Calculated properties

PBE gives H2NiSO5 (C2/c, #15) a max. atomic spin moment m_s of 1.637 μ_B.